| formula | symmetry | functional | remark | average volume per atom [Å³ per atom] |
|---|---|---|---|---|
| CoCu3Sn6 | P21/c | PBEsol | - | 19.5 |
| La3ScAs4Te4 | Pm | PBEsol | - | 26.0 |
| MgGdAg | P-62m | PBEsol | not the ground state | 23.2 |
| Sc2AgGa2 | P4/mbm | r2SCAN | - | 18.9 |